formula, space group, system, theory, remark, result
ZrCo₃Si₂, "P6/mmm, #191", -, hybrid DFT (HSE06), -, calculated band gap 0.00 eV
ordered Mg₀.₂₅Cd₀.₇₅S₀.₅Se₀.₅, "R3m, #160", "(0001) biaxial strain, ε = +1%", DFT (PBEsol), without LO-TO splitting, top optical phonon 292 cm-1
W₂PbP, "Cmm2, #35", -, DFT (PBEsol), -, density of states within about 0.4 eV of the Fermi level 0.587 states/eV per atom; highest zone-centre vibration of the computed cell 378.1 cm⁻¹
EuAgSeF, "P4/nmm, #129", uniaxially strained by +1% along [110], DFT (PBEsol), -, net moment 1.74 μB/atom
Ti3Zn2Cd, Cmmm, -, DFT (r2SCAN), without LO-TO splitting, top optical phonon 255 cm-1
Mg₃AuGa₃Ge₂, "P-62m, #189", -, DFT (LDA), -, volume 17.8 Å³/atom
CaSnTe₂, "R-3m, #166", -, DFT (PBEsol), -, density 5.425 g/cm³; mean distance to the nearest neighbour 3.162 Å; lattice constant a 4.456 Å; lattice constant c 22.10 Å; mean distance from the Ca site to its 6 nearest neighbours 3.160 Å
VCrB₂, "Amm2, #38", P = 10 GPa, PET-OMat-S (machine-learned potential), without LO-TO splitting, top optical phonon 858 cm-1
CsIBr₂, "R-3m, #166", -, DFT (PBEsol), -, volume 38.3 Å³/atom
LaHfP2, R-3m, -, PET-MAD-S 1.6 (machine-learned potential), -, energy of formation -1.57 eV/atom
WC₂, "R-3m, #166", -, r²SCAN+SOC, -, calculated band gap 0.00 eV
In₂Cu, "C2/c, #15", -, HSE12, -, calculated band gap 0.00 eV